Calculated properties

HSE run on K3CuMg2F9 (C2/m, no. 12) finished: highest Cu on-site moment magnitude within atom-centered spheres = 0.84 Bohr magnetons
r2SCAN+rVV10 run on RbGeI2Br (Cm, no. 8) finished: Ge–Br nearest-neighbor distance = 2.49 angstrom, Ge–I nearest-neighbor distance = 2.80 angstrom, Rb–I nearest-neighbor distance = 3.99 angstrom
r2SCAN+rVV10 run on InSbTe3 (Pnma) finished: B/G ratio = 1.90, longitudinal sound velocity = 2.28 km s⁻¹, transverse speed of sound = 1.27 km s⁻¹, average sound velocity = 1.41 km s⁻¹, θ_Debye = 129 K, minimum lattice thermal conductivity = 0.25 W/mK
r²SCAN run on BaAg2Al5 (Immm, no. 71) finished: C11 = 128 GPa, C12 = 46.8 GPa, C13 = 32.6 GPa, C22 = 138 GPa, C23 = 37.4 GPa, C33 = 141 GPa
r²SCAN run on Ti2Ge (P-62m) finished: ε_1 at 633 nm = -4.7, imaginary relative permittivity (2nk) at 633 nm = 16
GW (G0W0 from r2SCAN) run on InNbO4 (P2/c) finished: calculated minimum direct energy gap = 5.17 eV, quasiparticle weight at the valence band maximum = 0.75, renormalisation factor Z at the conduction-band minimum = 0.80, calculated E_g^SOC = 5.06 eV, calculated spin-orbit-corrected direct band-gap energy = 5.17 eV
r²SCAN run on Mg8SnBi2 (C2/m) finished: formation energy per atom = -0.1 eV per atom
HSE run on Ag7Au3Sn (P3m1, no. 156) finished: calculated E_g = 0.0 eV